Task: estimate the RPBE result for a (51-1)-oriented Al3Fe8 surface (C2/m) (slab: large).
Answer: ΔE_ads(COOH) at the RPBE level -0.99 eV, ΔE_ads(HCOO) at the RPBE level -1.35 eV and E_ads(COOH) − E_ads(HCOO) (RPBE) 0.361 eV

Task: estimate the RPBE result for CuSb3Sn2 (Cc) (remark: −0.47 eV on another face).
Answer: ΔE_ads(COOH) at the RPBE level -0.23 eV